Computed values

An Al dopant on a Ti site in Ti3W(PO4)6 in R3 (Wyckoff position 3a (0, 0, 0)) was studied in hybrid DFT (HSE06) (remark: further charges may be stable), where its acceptor ionization energy (0/-) equals 0.73 eV and its trap depth Ec − Et (0/-) equals 3.21 eV.

A vacancy on the S sublattice in SrLa2S2F4 in I4/mmm was studied in r²SCAN with HSE06 band edges (remark: further charges may be stable), where its trap level Et − Ev (2+/+) equals 2.11 eV and its trap depth Ec − Et (2+/+) equals 0.64 eV.

N on O's site in CuNbO3 in P21/c (site 4e at 0.05 0.06 0.81) was studied in hybrid DFT (HSE06), where its acceptor ionization energy (0/-) equals 0.91 eV and its trap depth Ec − Et (0/-) equals 0.90 eV.

Within r²SCAN+rVV10 with HSE06 band edges, a vacancy on the In sublattice in CuAu-ordered In0.5Al0.5As in P-4m2 is found to have a trap level Et − Ev (-/2-) of 0.75 eV, a trap depth Ec − Et (-/2-) of 0.78 eV, a trap level Et − Ev (2-/3-) of 1.15 eV and a trap depth Ec − Et (2-/3-) of 0.38 eV.

A F dopant on an O site in Ba3Lu4O9 in R3 (on the 9b lattice site at 0.0, 0.54, 0.58) was studied in hybrid DFT (HSE06), where its trap level Et − Ev (+/0) equals 4.63 eV and its donor ionization energy (+/0) equals 0.46 eV.

Within DD-RSH-CAM, As on Te's site in Rb2Te3 in Pnma (site 4c at 0.38 0.25 0.17) is found to have an acceptor ionization energy (0/-) of 1.20 eV and a trap depth Ec − Et (0/-) of 0.43 eV.

Within r²SCAN with HSE06 band edges, a Mg dopant on a Na site in Na5Hf2F13 in C2/m (lattice site 4i, frac. coords [0.16, 0, 0.43]) (remark: further charges may be stable) is found to have a trap level Et − Ev (+/0) of 6.92 eV and a donor ionization energy (+/0) of 2.11 eV.

Mg vacancy in MgBeSn2P4 in I-4 was studied in hybrid DFT (HSE06) (remark: further charges may be stable), where its trap level Et − Ev (2+/+) equals 0.49 eV, its trap depth Ec − Et (2+/+) equals 1.38 eV, its trap level Et − Ev (+/0) equals 0.79 eV, its donor ionization energy (+/0) equals 1.08 eV, its trap level Et − Ev (0/2-) equals 1.10 eV and its trap depth Ec − Et (0/2-) equals 0.78 eV.